Simulation summary

[DFT-r2SCAN] Cd4Zn4SeO7 in Cm, middle pair: closest separation of the Se atom pair = 3.655 Å
[DFT-HSE06] monoclinic PtNiZr₄Ge₂Si₂ in #8: calculated bandgap energy = 0.0 eV
[r²SCAN+SOC] orthorhombic NbTi₂B₄ in #71, (0 1 0) face, film thickness 8.1 Å (remark: doubtful: it includes the strain energy of another functional's geometry): specific surface energy = 3.9 J/m²
[DFT-r2SCAN] monoclinic MgSbSe₂I in #12, (0 1 0) face, film thickness 8.1 Å: specific surface energy = 0.3 J/m²
[DFT-PBEsol] ZrPtIn in F-43m, (110) surface, 4.5 Å film: specific surface energy = 1.5 J/m²
[DFT-PBEsol] tetragonal RhRuHf₂ in #123: formation enthalpy = -0.8 eV per atom
[DFT-PBEsol] orthorhombic AuUCsTe₃ in #63, (1 1 0) face, film thickness 4.2 Å: IP = 3.8 eV
[PET-OMat-S (machine-learned potential)] hexagonal Cu₂ScMg in #194: V/N = 17 Å^3/atom
[N12] trigonal Ge₃Si₈C in #156, point defect Sn_Si (site 5 of 8), on 1 of 32 sublattice sites (remark: doubtful: it includes the strain energy of another functional's geometry): substitutional energy = 1.0 eV
[rMS-RPBEl] Nb6MnAl in Pm-3, neutral Mn-on-Al antisite, 32-atom cell: DOS near E_F (about ±0.4 eV) = 0.829 states/eV per atom
[DFT-r2SCAN] trigonal InAgAu₂Sb in #156: unit cell dimension a = 4.331 Å, lattice constant c = 6.938 Å, ρ = 10.88 g/cc, mean nearest-neighbour (NN) spacing = 2.814 Å, shortest interatomic distance d_min = 2.811 Å
[PET-OMAD-S (machine-learned potential)] Mg5PdIn2 in I4/mmm: formation enthalpy = -0.2 eV per atom
[WC] tetragonal TiZrSi in #129, (1 0 0) face, film thickness 7.5 Å: DOS near E_F (about ±0.2 eV) = 1.189 states/eV per atom
[DFT-r2SCAN] orthorhombic Sn₄TiPd₃La₂ in #21, point defect Pb_Sn (site 2 of 3), on 1 of 12 sublattice sites: unit cell dimension a = 6.322 Å, b lattice parameter = 6.332 Å, lattice constant c = 11.61 Å, average distance from the dopant site to its 4 nearest neighbors = 2.784 Å, relative change in volume per atom = 0.599 %
[r²SCAN+rVV10] chalcopyrite copper indium diselenide, point defect W_In, on 1 of 10 sublattice sites: substitutional energy = 3.3 eV
[DFT-r2SCAN] PdNi2P, (010) film, about 8 Å thick (on the ordered crystal's own axes), with Pt for the outermost Pd: electron work function = 5.1 eV
[DD-RSH-CAM] trigonal MgSr₂S₃ in #164, point defect Cuᵢ[0], 24-atom supercell (remark: doubtful): net μ_spin per cell = 0.500 μ_B, maximum site-projected spin moment = 0.017 μ_B
[vdW-DF2] monoclinic Ir₂La₃Ca₂ in #12, (1 1 0) face, film thickness 7.5 Å (remark: doubtful: it includes the strain energy of another functional's geometry): specific surface energy = 0.9 J/m²
[r²SCAN+D3(BJ)] trigonal Pt₄TiSe₅Te₅ in #156: DOS near E_F (about ±0.4 eV) = 0.399 states/eV per atom, degree of spin polarisation around E_F = 13.49 %, maximum site-projected spin moment = 0.206 μ_B
[HISS] monoclinic Mo₆TaTi₂ in #12, (1 0 0) face, film thickness 7.7 Å: electron work function = 3.9 eV
[PET-OMat-S (machine-learned potential)] orthorhombic Ni₅Ta₂ in #72 (remark: without LO-TO splitting): highest-frequency Γ mode without LO–TO splitting = 290 cm-1
[DFT-PBEsol] trigonal In₂GeSTe₂ in #156: bulk modulus B_0 = 51 GPa
[MVS] Ni₄Pt₅, thin film exposing the (001) face, ≈8-Å-thick layer, film plane {210} in the underlying cubic frame, outermost Ni exchanged for Cu (remark: doubtful): electron work function = 4.6 eV
[DFT-HSE06] monoclinic Al₂Ga₂InSb₅ in #8, (0 1 0) face, film thickness 4.4 Å: calculated bandgap energy = 1.8 eV